Simulation summary

Sr2NiCu (R3m)
functional: HISS
calculated band gap: 0.00 eV

AgZn₂AlSe₄(1 0 0) (I4̄2m, no. 121), 14.4-Å-thick slab
functional: vdW-DF-cx
calculated band gap: 0.87 eV

NpI₃ (Cmcm, no. 63), isolated sheet, 1-layer
functional: HISS
calculated band gap: 3.19 eV

Pd₃Te₂Se₂ (Cm, no. 8)
functional: r2SCAN+SOC
calculated band gap: 0.00 eV

Hf₂AgZn₂ (P4/mbm, no. 127)
functional: HSE06
calculated band gap: 0.00 eV

CoC4N2H4Cl2 (Cmmm)
functional: PBEsol+DMFT
calculated band gap: 1.69 eV

Hf₂ZnC (R3̄m, no. 166)
functional: HSE06
calculated band gap: 0.00 eV

CaZnO₂(0 0 1) (Pnma, no. 62), 5.3-Å-thick slab
functional: GGA-PBEsol
calculated band gap: 2.55 eV

Sr₂OPo(1 0 0) (P4/nmm, no. 129), 9.6-Å-thick slab
functional: HISS
calculated band gap: 2.13 eV

TiNbAu(1 0 0) (P4/nmm, no. 129), 8.3-Å-thick slab
functional: HSE06
calculated band gap: 0.00 eV

CsSrBiBr₆(112̄0) (P312, no. 149), 15.3-Å-thick slab
functional: HISS
calculated band gap: 4.21 eV

La₂Fe₃(101̄0) (P3̄m1, no. 164), 3.5-Å-thick slab
functional: HSE06
calculated band gap: 0.00 eV